r2SCAN+rVV10 run on wurtzite Al0.67Sc0.33N(0001) film sandwiched between two Mo(110) electrodes under short-circuit boundary conditions, 8 cation planes thick, ordered alloy with zigzag chains of the rarer cation, bcc Mo strained to fit the film, single domain, with Mg in place of all the outermost cations at its top interface, polarized away from the top interface, at the interface that the polarization points away from (remark: not checked against measurements) finished: interface distance d from the film's terminal cations to the electrode's first atomic layer = 2.57 angstrom, out-of-plane buckling of the electrode's atomic layer adjacent to the film = 0.47 angstrom, total Bader charge in the interface-side half of the electrode slab = 6.43 e/nm², average net Bader charge of the outermost N in the film = -1.77 e, maximum height of the film's N atoms above its outermost cation plane = 1.17 angstrom
r2SCAN+rVV10 run on ferroelectric o-phase (Pca21) HfO2 (001) layer between two grounded Mo (110) contacts, 8 cation planes thick, bcc Mo strained to fit the film, abrupt single-domain model, polarization counted from cubic fluorite, with 1 O removed for each outermost cation at its top interface, polarized away from the top interface, at the interface that the polarization points toward (remark: not checked against measurements) finished: interface distance d from the film's terminal cations to the electrode's first atomic layer = 2.56 angstrom, out-of-plane buckling of the electrode's atomic layer adjacent to the film = 0.40 angstrom, total Bader charge in the interface-side half of the electrode slab = -0.23 e/nm², average net Bader charge of the outermost O in the film = -1.26 e, maximum height of the film's O atoms above its outermost cation plane = 0.84 angstrom
r2SCAN+rVV10 run on a shorted capacitor of tetragonal (P4mm) PbZr0.5Ti0.5O3 (001) between Ir-ended IrAl(001) electrodes, 17 cation planes thick, ending in PbO, ordered alloy, CsCl-type IrAl strained to fit the film, abrupt single-domain model, at the interface that the polarization points toward (remark: not checked against measurements; the electrode is strained by up to 5.7%) finished: interface distance d from the film's terminal cations to the electrode's first atomic layer = 2.62 angstrom, out-of-plane buckling of the electrode's atomic layer adjacent to the film = 0.02 angstrom, total Bader charge in the interface-side half of the electrode slab = -1.65 e/nm², average net Bader charge of the outermost O in the film = -1.20 e, maximum height of the film's O atoms above its outermost cation plane = -0.21 angstrom
r2SCAN+rVV10 run on zero-bias junction of FE ZrO2(001) (Pca2_1) with Ti-terminated TiN(111) on both sides, 8 cation planes thick, rock-salt TiN strained to fit the film, abrupt single-domain model, polarization counted from cubic fluorite, with 1 O removed for each outermost cation at its top interface, polarized away from the top interface, at the interface that the polarization points away from (remark: not checked against measurements) finished: interface distance d from the film's terminal cations to the electrode's first atomic layer = 2.70 angstrom, out-of-plane buckling of the electrode's atomic layer adjacent to the film = 0.03 angstrom, total Bader charge in the interface-side half of the electrode slab = -0.45 e/nm²
r2SCAN+rVV10 run on a shorted capacitor of tetragonal (P4mm) BaTiO3 (001) between O-ended RuO2(110) electrodes, 11 cation planes thick, ending in BaO, rutile RuO2 strained to fit the film, single domain, polarity named as it started, at the interface that the polarization points toward (remark: not checked against measurements; the film didn't stay uniform, so its phase and any polarization are only the starting ones; an interface reacted) finished: interface distance d from the film's terminal cations to the electrode's first atomic layer = 1.99 angstrom, out-of-plane buckling of the electrode's atomic layer adjacent to the film = 0.18 angstrom, total Bader charge in the interface-side half of the electrode slab = -1.76 e/nm², average net Bader charge of the outermost O in the film = -1.18 e, maximum height of the film's O atoms above its outermost cation plane = 1.08 angstrom
r2SCAN+rVV10 run on a shorted capacitor of wurtzite Zn0.67Mg0.33O (0001) between Cu(111) electrodes, 8 cation planes thick, ordered alloy with zigzag chains of the rarer cation, fcc Cu strained to fit the film, abrupt single-domain model, at the interface that the polarization points away from (remark: not checked against measurements) finished: interface distance d from the film's terminal cations to the electrode's first atomic layer = 2.66 angstrom, out-of-plane buckling of the electrode's atomic layer adjacent to the film = 0.44 angstrom, total Bader charge in the interface-side half of the electrode slab = 2.87 e/nm², average net Bader charge of the outermost O in the film = -1.32 e, maximum height of the film's O atoms above its outermost cation plane = 0.71 angstrom
r2SCAN+rVV10 run on a shorted capacitor of wurtzite Al0.75Y0.25N (0001) between W(110) electrodes, 8 cation planes thick, ordered alloy with zigzag chains of the rarer cation, bcc W strained to fit the film, single domain, at the interface that the polarization points away from (remark: not checked against measurements; the electrode is strained by up to 5.4%; an interface reacted) finished: interface distance d from the film's terminal cations to the electrode's first atomic layer = 2.61 angstrom, out-of-plane buckling of the electrode's atomic layer adjacent to the film = 0.48 angstrom, total Bader charge in the interface-side half of the electrode slab = 3.41 e/nm², average net Bader charge of the outermost N in the film = -2.03 e, maximum height of the film's N atoms above its outermost cation plane = 0.88 angstrom